Computed values

[PBEsol] Ru2RhNi2Co5 (space group R-3m): magnetic moment per atom = 0.95 μ_B/atom